{"formula": "Cd3PbS2Se2", "sg": "I4/mmm", "xc": "GGA-PBEsol", "remark": "doubtful: the cell and its end members may not have kept one structure", "alloy formation enthalpy from the P4/mmm parent compounds Pb2SSe and Cd2SSe [meV per atom]": 12.42}